Glide on (111) with slip vector 1/6[11-2] in titanium aluminide (P4/mmm) (biaxially stretched by 2% in the plane) was studied in r²SCAN (remark: not checked against measurements; a lower, probably false magnetic state was set aside), where its unstable stacking fault energy (relaxed only along the normal) equals 382 mJ/m², its fraction of the slip at the energy's maximum (relaxed only along the normal) equals 0.63 and its fault energy after the whole slip (relaxed only along the normal) equals 200 mJ/m².
Within LDA on r2SCAN geometries, glide by [110] on the (001) slip plane of titanium dioxide (P4_2/mnm) (interplanar spacing 1.48 Å at the slip plane) (remark: not checked against measurements; a relaxation didn't converge; the crystal is soft or unstable, so it depends on the cell's height; the crystal came apart on this path, so it's no barrier to slip) is found to have a unstable stacking fault energy (relaxed only along the normal) of 3860 mJ/m².
Within LDA on r2SCAN geometries, slip by [100] on (001) in CoSi2 (Fm-3m) (between atomic planes 1.33 Å apart) (remark: not checked against measurements) is found to have a unstable stacking fault energy (also relaxed sideways) of 1987 mJ/m².
Slip by 1/2[1-10] on (111) in Pb (Fm-3m) was studied in PBEsol on r2SCAN geometries (remark: not checked against measurements), where its unstable stacking fault energy (also relaxed sideways) equals 52.3 mJ/m².
Glide by [001] on the (010) slip plane of copper germanide (Pmmn) (glide-plane interlayer distance 2.08 Å, b the shortest and a the longest cell axis) was studied in LDA on r2SCAN geometries (remark: not checked against measurements), where its unstable stacking fault energy (relaxed only along the normal) equals 977 mJ/m².
Within LDA on r2SCAN geometries, glide on (10-11) with slip vector 1/3[-12-10] in ruthenium (P6_3/mmc) (remark: not checked against measurements) is found to have a unstable stacking fault energy (also relaxed sideways) of 1672 mJ/m².
Within RPBE on r2SCAN geometries, glide on (10-10) with slip vector 1/3[-12-10] in titanium (P6_3/mmc) (biaxially stretched by 2% in the plane) (remark: not checked against measurements) is found to have a unstable stacking fault energy (relaxed only along the normal) of 392 mJ/m².
Within HSE06 on r2SCAN geometries, glide on (111) with slip vector 1/2[1-10] in silicon (Fd-3m) (glide set) (remark: not checked against measurements; the cell has little or no gap) is found to have a unstable stacking fault energy (relaxed only along the normal) of 4871 mJ/m².
Within LDA on r2SCAN geometries, glide on (110) with slip vector 1/2[1-11] in molybdenum disilicide (I4/mmm) (slip between atomic layers 2.25 Å apart, 2% in-plane biaxial tension) (remark: not checked against measurements) is found to have a unstable stacking fault energy (also relaxed sideways) of 1997 mJ/m².
Glide on (111) with slip vector 1/2[1-10] in beryllium selenide (F-43m) (shuffle set) was studied in PBEsol on r2SCAN geometries (remark: not checked against measurements), where its unstable stacking fault energy (relaxed only along the normal) equals 1351 mJ/m².
Glide on (110) with slip vector 1/2[1-10] in hafnium nitride (Fm-3m) (2% in-plane biaxial compression) was studied in PBEsol on r2SCAN geometries (remark: not checked against measurements), where its unstable stacking fault energy (relaxed only along the normal) equals 1500 mJ/m².
Glide on (111) with slip vector 1/6[11-2] in silver (Fm-3m) (3% compressive strain normal to the plane, including the work done against the constant normal stress) was studied in PBEsol on r2SCAN geometries (remark: not checked against measurements), where its unstable stacking fault energy (relaxed only along the normal) equals 163 mJ/m² and its fault energy after the whole slip (relaxed only along the normal) equals 32.5 mJ/m².
Within LDA on r2SCAN geometries, glide on (111) with slip vector 1/2[1-10] in Ni3Ga (Pm-3m) (interplanar spacing 2.04 Å at the slip plane) (remark: not checked against measurements) is found to have a unstable stacking fault energy (also relaxed sideways) of 452 mJ/m².
Within r²SCAN, slip by 1/3[2-1-10] on (0001) in Os (P63/mmc) (remark: not checked against measurements) is found to have a unstable stacking fault energy (also relaxed sideways) of 1359 mJ/m² and a fraction of the slip at the energy's maximum (also relaxed sideways) of 0.28.
Glide on (110) with slip vector 1/2[1-11] in nickel monoaluminide (Pm-3m) (3% compressive strain normal to the plane, including the work done against the constant normal stress) was studied in r²SCAN (remark: not checked against measurements), where its unstable stacking fault energy (relaxed only along the normal) equals 1115 mJ/m², its fraction of the slip at the energy's maximum (relaxed only along the normal) equals 0.6, its greatest restoring stress (relaxed only along the normal) equals 12.56 GPa and its fault energy after the whole slip (relaxed only along the normal) equals 927 mJ/m².
Slip by 1/2[1-10] on (111) in Ge (Fd-3m) (in the shuffle set, under 3% compressive strain along the plane's normal, counting the work against that constant stress) was studied in LDA on r2SCAN geometries (remark: not checked against measurements), where its unstable stacking fault energy (relaxed only along the normal) equals 1266 mJ/m².
Within r²SCAN, slip by 1/2[1-10] on (110) in GaN (F-43m) (remark: not checked against measurements) is found to have a unstable stacking fault energy (relaxed only along the normal) of 3162 mJ/m², a fraction of the slip at the energy's maximum (relaxed only along the normal) of 0.5 and a greatest restoring stress (relaxed only along the normal) of 32.91 GPa.
Within r²SCAN, glide on (111) with slip vector 1/6[11-2] in zinc selenide (F-43m) (glide set) (remark: not checked against measurements) is found to have a unstable stacking fault energy (relaxed only along the normal) of 714 mJ/m², a fraction of the slip at the energy's maximum (relaxed only along the normal) of 0.5, a greatest restoring stress (relaxed only along the normal) of 10.30 GPa and a fault energy after the whole slip (relaxed only along the normal) of 18.8 mJ/m².
Slip by 1/3[-12-10] on (10-10) in AlN (P63mc) (between atomic planes 1.82 Å apart, under 3% tensile strain along the plane's normal, counting the work against that constant stress) was studied in LDA on r2SCAN geometries (remark: not checked against measurements), where its unstable stacking fault energy (relaxed only along the normal) equals 2368 mJ/m².
Slip by 1/2[1-11] on (110) in WSi2 (I4/mmm) (between atomic planes 2.20 Å apart, under 3% compressive strain along the plane's normal, counting the work against that constant stress) was studied in r²SCAN (remark: not checked against measurements), where its unstable stacking fault energy (relaxed only along the normal) equals 2871 mJ/m², its fraction of the slip at the energy's maximum (relaxed only along the normal) equals 0.27 and its greatest restoring stress (relaxed only along the normal) equals 36.63 GPa.
Within r²SCAN, glide on (111) with slip vector 1/2[1-10] in aluminum phosphide (F-43m) (shuffle set) (remark: not checked against measurements) is found to have a unstable stacking fault energy (relaxed only along the normal) of 1409 mJ/m², a fraction of the slip at the energy's maximum (relaxed only along the normal) of 0.5 and a greatest restoring stress (relaxed only along the normal) of 12.15 GPa.
Slip by 1/6[11-2] on (111) in BN (F-43m) (in the glide set) was studied in PBEsol on r2SCAN geometries (remark: not checked against measurements), where its unstable stacking fault energy (relaxed only along the normal) equals 3597 mJ/m² and its fault energy after the whole slip (relaxed only along the normal) equals 178 mJ/m².
Glide on (110) with slip vector 1/2[1-11] in ruthenium aluminide (Pm-3m) (2% in-plane biaxial compression) was studied in r²SCAN (remark: not checked against measurements; this method probably overstates the magnetism), where its unstable stacking fault energy (relaxed only along the normal) equals 1147 mJ/m², its fraction of the slip at the energy's maximum (relaxed only along the normal) equals 0.52, its greatest restoring stress (relaxed only along the normal) equals 14.31 GPa and its fault energy after the whole slip (relaxed only along the normal) equals 584 mJ/m².
Within PBEsol on r2SCAN geometries, glide on (110) with slip vector 1/2[1-11] in tantalum (Im-3m) (3% compressive strain normal to the plane, including the work done against the constant normal stress) (remark: not checked against measurements) is found to have a unstable stacking fault energy (relaxed only along the normal) of 890 mJ/m².
Within r²SCAN, glide on (112) with slip vector 1/2[11-1] in tungsten (Im-3m) (remark: not checked against measurements) is found to have a unstable stacking fault energy (relaxed only along the normal) of 2019 mJ/m², a fraction of the slip at the energy's maximum (relaxed only along the normal) of 0.43 and a greatest restoring stress (relaxed only along the normal) of 29.36 GPa.
Within LDA on r2SCAN geometries, glide on (110) with slip vector 1/2[1-10] in gallium phosphide (F-43m) (remark: not checked against measurements) is found to have a unstable stacking fault energy (also relaxed sideways) of 1785 mJ/m².
Glide on (11-22) with slip vector 1/3[-1-123] in indium arsenide (P6_3mc) (interplanar spacing 1.38 Å at the slip plane) was studied in LDA on r2SCAN geometries (remark: not checked against measurements), where its unstable stacking fault energy (also relaxed sideways) equals 1324 mJ/m².
Within r²SCAN, slip by 1/2[1-10] on (111) in AlSb (F-43m) (in the shuffle set) (remark: not checked against measurements) is found to have a unstable stacking fault energy (relaxed only along the normal) of 1011 mJ/m², a fraction of the slip at the energy's maximum (relaxed only along the normal) of 0.5 and a greatest restoring stress (relaxed only along the normal) of 7.90 GPa.
Within PBEsol on r2SCAN geometries, glide on (0001) with slip vector 1/3[-1100] in silicon carbide (P6_3mc) (4H stacking, cut between the closely spaced atomic planes (glide set), compressed by 3% along the plane normal, with the work term for that stress held constant) (remark: not checked against measurements) is found to have a unstable stacking fault energy (relaxed only along the normal) of 3244 mJ/m² and a fault energy after the whole slip (relaxed only along the normal) of 25.0 mJ/m².
Slip by 1/3[-12-10] on (10-11) in Zn (P63/mmc) was studied in LDA on r2SCAN geometries (remark: not checked against measurements), where its unstable stacking fault energy (also relaxed sideways) equals 520 mJ/m².
Glide on (111) with slip vector 1/2[1-10] in beryllium telluride (F-43m) (glide set) was studied in PBEsol on r2SCAN geometries (remark: not checked against measurements), where its unstable stacking fault energy (also relaxed sideways) equals 919 mJ/m².
Glide on (111) with slip vector 1/6[11-2] in aluminum (Fm-3m) (3% compressive strain normal to the plane, including the work done against the constant normal stress) was studied in RPBE on r2SCAN geometries (remark: not checked against measurements), where its unstable stacking fault energy (relaxed only along the normal) equals 206 mJ/m² and its fault energy after the whole slip (relaxed only along the normal) equals 146 mJ/m².